First-principles data

## H-adsorbed β-Ga₂O₃(010) (rearranged, initially bare, 2.9 atoms/nm²), periodic surface cell, 1.37 nm² in area
r2SCAN+rVV10 results
remark: a rebuilt layer, which a real surface needn't reach; from a provisional projection
baseline mean ICOHP per surviving O–Ga back bond, prior to modification, surface O that goes on to bond 1 added H: -5.81 eV
ICOHP_avg,after of retained O–Ga back bonds for surface O coordinated by 1 added H: -5.40 eV